Calculated properties

Q: What does r2SCAN give for HfTa3CN2 (Imm2)?
A: The E_f is -1.10 eV per atom.

Q: What does LDA give for MoSnS2Te2 (P-6m2)?
A: The E_f is -0.29 eV per atom.

Task: estimate the OFR2 result for CrTa3Zr2 (R-3m) (remark: doubtful: it includes the strain energy of another functional's geometry).
Answer: E_f 0.05 eV per atom

Q: What does r2SCAN give for ScCsS2 (P63/mmc)?
A: The E_f is -1.98 eV per atom.

Q: What does LAK give for Rb2NbO3F (I4mm)?
A: The E_f is -2.90 eV per atom.

Task: estimate the MS-PBEl result for CuBaF6 (R-3m) (remark: doubtful: it includes the strain energy of another functional's geometry).
Answer: E_f -2.12 eV per atom

Q: What does vdW-DF3-opt2 give for In2MgS4 (R-3m)?
A: The E_f is -0.94 eV per atom.

Q: What does MACE-MPA-0 (machine-learned potential) give for Pd6RhCr (P4/mmm)?
A: The E_f is 0.01 eV per atom.